Computed values

## Sr2CuZnO4 (P4/mmm, #123)
DFT-LDA results
density of states within about 0.2 eV of the Fermi energy: 0.086 states/eV per atom

## BaPt3 (R-3m, #166), uniaxial strain ∥ [11-20]: -3%
DFT (PBEsol) results
density of states within about 0.2 eV of the Fermi energy: 0.558 states/eV per atom
⟨v_F⟩: 5.370 10⁵ m/s
strain energy per atom: 16.07 meV per atom
uniaxial stress (+ tensile, − compressive): -7.244 GPa

## Sr2Au3Ge (R-3m), +1.5% biaxial strain in the (0001) plane
DFT (PBEsol) results
density of states within about 0.2 eV of the Fermi energy: 0.402 states/eV per atom
mean biaxial stress (tension positive): 1.774 GPa

## Sc3ZrCu2 (P4/mmm), -1.2% biaxial strain in the (001) plane
DFT (PBEsol) results
density of states within about 0.2 eV of the Fermi energy: 0.901 states/eV per atom
strain energy per atom: 2.564 meV per atom
mean biaxial stress (tension positive): -1.742 GPa